Simulation summary

Pd2Al3 (space group P-3m1), freestanding nanowire (growth direction [10-10], diameter 0.74 nm), Al12Pd8 per period, 20 atoms in total by PBEsol on rescaled r2SCAN geometries (remark: this method missed its lab check on elements' work functions; partly reconstructed from the ideal cut; a lower structure may have been missed) => work function Φ 4.38 eV